Calculated properties

| crystal | system | theory | remark | peak cross-section of the O K-edge absorption (1st of 2 peaks) [Mb] | peak cross-section of the O K-edge absorption (2nd of 2 peaks) [Mb] |
|---|---|---|---|---|---|
| a-InGaZnO₄ (low density, 5.24 g/cc) | mean spectrum of 8 random O atoms, quenched structure 3, no defects, broadening of 1 eV, energy axis shifted so the ZnO peak matches experiment | r2SCAN with a full core hole | not checked against measurements; a learned potential made the glass | 0.92 | 0.88 |